Computed values

C (space group Fd-3m), Mg on C's site next to O on C's site, charge +1, spin 3/2, about Cs symmetry, nucleus: C with 4 C at 1.52 to 1.55 Å, 5.38 Å from the atom with the most spin, mean of 2 alike by DFT-HSE06 (remark: the ground state is unsure) → ¹³C hyperfine A-tensor eigenvalue closest to zero 7.57 MHz, principal ¹³C hyperfine coupling constant of intermediate magnitude 7.67 MHz, ¹³C hyperfine tensor eigenvalue with the largest absolute value 12.9 MHz, part of the ¹³C hyperfine constant a_iso due to core-electron spin polarization -1.66 MHz